WSTe, arsenic replacing tellurium in a sheet, on 1 of 12 sublattice sites
functional: PBEsol
remark: doubtful
work function: 5.2 eV

Pt₅Ta, (110)-oriented slab, slab thickness ca. 14 Å, Miller indices {311} in the underlying cubic lattice, Ni substitution at the outermost Pt positions
functional: PBEsol
work function: 4.9 eV

In₄Ni₃ (0 0 1) surface [C2/m, monoclinic], 9.8 Å thick layer
functional: BLYP
work function: 3.6 eV

CuAuPt₄ (1 1 0) surface [P4/mmm, tetragonal], 7.8 Å thick layer
functional: PBEsol
work function: 5.6 eV

LaY2Cu [P4/mmm], (110) surface, 7.4 Å film
functional: vdW-DF-C09
work function: 2.3 eV

Rh2ZnSn4 [R-3m], (10-11) surface, 7.4 Å film
functional: r²SCAN
work function: 4.4 eV

SnCu₂Zr (101̄0) surface [P6₃/mmc, hexagonal], 3.7 Å thick layer
functional: r²SCAN
work function: 3.7 eV

Zn₂PdHf (1 1 0) surface [F4̄3m, cubic], 4.4 Å thick layer
functional: MS-PBEl
work function: 4.2 eV

TiHf₂Te₆ [C2/m, monoclinic], 2D sheet, 1-layer-thick film
functional: rVV10
work function: 4.9 eV

Y2IrNi [P21/m], (100) surface, 10.4 Å film
functional: PBEsol
work function: 2.9 eV

Al₅NiPtBa (0 1 0) surface [Imm2, orthorhombic], 14.4 Å thick layer
functional: SOGGA
work function: 3.4 eV

BaPt4B4 [I4/m], (001) surface, 7.0 Å film
functional: PBEsol
remark: doubtful: this method may have relaxed the cell to another structure than the given one
work function: 4.2 eV

Cu₄Au (1 1 0) surface [I4/m, tetragonal], 16.5 Å thick layer
functional: r²SCAN
work function: 4.3 eV

Mg3La2Zn3 [R3m], (11-20) surface, 5.0 Å film
functional: SG4
work function: 3.3 eV

Rh5Ni4 [I4/mmm], (101) surface, 13.2 Å film
functional: HSE06
work function: 4.4 eV

Ni₅Ti (0 1 0) surface [Cmmm, orthorhombic], 21.1 Å thick layer
functional: PBEsol
work function: 4.7 eV

VW3N4 [Imm2], (100) surface, 4.2 Å film
functional: PBEsol
work function: 4.3 eV

PdPtZr₆ (1 0 0) surface [I4/mmm, tetragonal], 11.7 Å thick layer
functional: HSE12s
work function: 3.8 eV

Hf3Zr6N [Cmc21], (110) surface, 8.3 Å film
functional: r²SCAN
work function: 3.6 eV

SnNiCoZr (1 1 0) surface [F4̄3m, cubic], 6.6 Å thick layer
functional: LDA
work function: 4.2 eV

Co2PdNi6 [C2/m], (001) surface, 14.2 Å film
functional: HSE06
work function: 4.1 eV

GaInSeTe, iodine replacing selenium in a sheet, on 1 of 9 sublattice sites
functional: r²SCAN
remark: doubtful
work function: 4.2 eV

Al₃Co (0001) surface [P6₃/mmc, hexagonal], 11.2 Å thick layer
functional: BEEF-vdW
work function: 4.0 eV

NiPdCo₄ (1 1 0) surface [Amm2, orthorhombic], 5.4 Å thick layer
functional: AM05
work function: 4.3 eV